Calculated properties

Compound	Symmetry	Case	Theory	Resistivity from phonons at 300 K (in the basal plane) [μΩ cm]	Resistivity from phonons at 300 K (along c) [μΩ cm]	Electron-phonon coupling constant λ	Electrons' mean free path at 300 K [nm]
C2 Hf1 N1 Ti2	P3m1, No. 156	-	r2SCAN	11.41	19.63	0.304	11.35
NiAs-type titanium arsenide	-	external pressure of 2 GPa	r2SCAN	46.93	20.76	0.334	4.162
B4 Ca1 Y1	P6/mmm, No. 191	-	r2SCAN	22.93	184.3	0.441	6.824
Au1 Ba1 Ge1 In2	I4mm, No. 107	-	r2SCAN	17.23	60.40	0.373	10.44